BaAcH4 (P4/mmm, No. 123), wavelength: 633, thickness: 10
functional: r²SCAN
least plasma energy over polarisations: 3.32 eV
ratio of the second-greatest to the greatest of the three principal plasma energies: 1
width of the clear window above the lowest plasmon: 0.75 eV
reflectance at 633 nm: 5 %
plasmonic quality −ε1/ε2 at 633 nm: 0.00
lightness L*: 38

Sn3W2O9 (P-1, No. 2), element: O
functional: HSE06, with a core hole
range of the O 1s binding energies over the sites in HSE06: 0.66 eV

Si2Te3 (C2, No. 5), temperature: 300
functional: Boltzmann equation in r2SCAN+rVV10
remark: relaxed again to a volume 8% smaller than its try's
mean lattice thermal conductivity at 300 K by the Boltzmann equation in r2SCAN: 0.89 W/(m K)
lattice thermal conductivity in its worst direction at 300 K by the Boltzmann equation in r2SCAN: 0.55 W/(m K)
ratio of the best direction's lattice thermal conductivity to the worst's at 300 K by the Boltzmann equation in r2SCAN: 2.03
mean width of the phonons, as a share of their frequency, at 300 K by the Boltzmann equation in r2SCAN: 1.56 %
share of the lattice thermal conductivity that is tunnelling between modes at 300 K by the Boltzmann equation in r2SCAN: 5.90 %

Bi2MnHfO6 (R3, No. 146)
functional: r2SCAN+U
largest atomic moment: 4.20 μB
magnetisation: 0.00 T
lead of parallel spins over the best other order: -1 meV per magnetic atom